Compound	Method	Remark	Result
P-421c Pd4Se(100) on F-43m InSb(110)	r2SCAN+rVV10	this method failed a lab check: work of separation	work of separation W_sep 2.46 J m⁻²
Ta2C(10-10)/V2AlC(10-10)	r2SCAN+rVV10	-	work of separation W_sep 3.66 J m⁻²; minimum atom–atom distance between film and substrate 1.93 angstrom; interfacial contact potential 0.952 eV
WC(10-10)/PtO2(110)	r2SCAN+rVV10	this method failed a lab check: work of separation	work of separation W_sep 2.37 J m⁻²
SrTiO3(100)/CuInSe2(110)	r2SCAN+rVV10	-	work of separation W_sep 0.675 J m⁻²; minimum atom–atom distance between film and substrate 2.12 angstrom; interface dipole potential -2.84 eV
BaSiN2(010)/La2Si2O7(011)	r2SCAN+rVV10	-	work of separation W_sep 1.02 J m⁻²; minimum atom–atom distance between film and substrate 2.65 angstrom; interface dipole potential -0.526 eV
bcc W(110)/ZnF2(110)	r2SCAN+rVV10	this method failed a lab check: work of separation	work of separation W_sep 0.993 J m⁻²
NaBiO3(0001)/Sb2Te3(0001)	r2SCAN+rVV10	-	work of separation W_sep 0.245 J m⁻²; minimum atom–atom distance between film and substrate 3.13 angstrom; interface dipole potential -0.437 eV
CaS(100)/MoSe2(0001)	r2SCAN+rVV10	-	work of separation W_sep 0.349 J m⁻²; minimum atom–atom distance between film and substrate 3.58 angstrom; interface dipole potential -0.0933 eV
Fm-3m Cu(100) on P4/nmm WO3(001)	r2SCAN+rVV10	this method failed a lab check: work of separation	work of separation W_sep 0.972 J m⁻²
AlInAs2(100) [zincblende (110)]/InP(110)	r2SCAN+rVV10	-	work of separation W_sep 1.82 J m⁻²; minimum atom–atom distance between film and substrate 2.37 angstrom; interface dipole potential 0.0918 eV
Fm-3m Cu(110) on Pnma Ni2Ge(100)	r2SCAN+rVV10	-	work of separation W_sep 3.00 J m⁻²; minimum atom–atom distance between film and substrate 2.35 angstrom; interfacial contact potential -0.285 eV
monoclinic HfZrO4(001) [ferroelectric hafnia (100)]/RbBr(100)	r2SCAN+rVV10	-	work of separation W_sep 0.504 J m⁻²; minimum atom–atom distance between film and substrate 2.91 angstrom; interface dipole potential 1.79 eV
Fm-3m NaCl(100) on Fm-3m BaS(100)	r2SCAN+rVV10	-	work of separation W_sep 0.295 J m⁻²; minimum atom–atom distance between film and substrate 3.02 angstrom; interface dipole potential 0.101 eV
I41/amd HfSiO4(100) on Imma Zn2SnO4(001) [spinel (100)]	r2SCAN+rVV10	-	work of separation W_sep 1.47 J m⁻²; minimum atom–atom distance between film and substrate 2.04 angstrom; interface dipole potential 0.766 eV
Pt(110)/Ag2GeO3(001)	r2SCAN+rVV10	this method failed a lab check: work of separation	work of separation W_sep 2.34 J m⁻²
SnO2(100)/CsS(011)	r2SCAN+rVV10	-	work of separation W_sep 0.434 J m⁻²; minimum atom–atom distance between film and substrate 2.93 angstrom; interface dipole potential 3.05 eV
TiN(110)–W(110) interface	r2SCAN+rVV10	-	work of separation W_sep 3.93 J m⁻²; work of adhesion (limited to the metal's work of cohesion) 3.93 J m⁻²; Young's contact angle 89.7 °; interface distance d_int 1.79 angstrom
Pm-3m BaSnO3(100) on Amm2 BaTiO3(100)	r2SCAN+rVV10	-	work of separation W_sep 2.77 J m⁻²; minimum atom–atom distance between film and substrate 1.97 angstrom; interface dipole potential -3.09 eV
Al(110)/BaSi2O5(100)	r2SCAN+rVV10	this method failed a lab check: work of separation	work of separation W_sep 0.464 J m⁻²
PtCoO2(0001)/ZrN(100), lattice match 2	r2SCAN+rVV10	-	work of separation W_sep 4.61 J m⁻²; minimum atom–atom distance between film and substrate 2.27 angstrom; interfacial contact potential 2.99 eV
YRh2(110)/MgS(100), lattice match 2	r2SCAN+rVV10	this method failed a lab check: work of separation	work of separation W_sep 1.69 J m⁻²
LaRhO3(100)/cubic LaAlO3(110)	r2SCAN+rVV10	-	work of separation W_sep 3.58 J m⁻²; minimum atom–atom distance between film and substrate 1.93 angstrom; interface dipole potential -0.598 eV
Fm-3m Rb2PtCl6(110) on Fm-3m Cs2PtCl6(110), fit 2	r2SCAN+rVV10	-	work of separation W_sep 0.449 J m⁻²; minimum atom–atom distance between film and substrate 3.49 angstrom; interface dipole potential 0.133 eV
Ir(111)/Pd3B(010)	r2SCAN+rVV10	-	work of separation W_sep 3.31 J m⁻²; minimum atom–atom distance between film and substrate 2.60 angstrom; interfacial contact potential 1.19 eV